Simulation summary

At the MACE-MPA-0 (machine-learned potential) level, MnHf3Sc3TeSe (P-6, no. 174) shows a Hill shear modulus of 36.80 GPa, a Hill Young's modulus EH of 95.41 GPa, a maximum zone-centre phonon frequency ω_max of the modelled cell of 186.6 cm^-1, an energy of mixing ΔE_mix (reference states: Sc3Hf3MnTe2 and Sc3Hf3MnSe2, both in space group P-62m) of 10.43 meV per atom, a polycrystalline Poisson's ratio ν (Hill average) of 0.296 and a polycrystalline longitudinal elastic wave velocity vl of 3.903 km/s.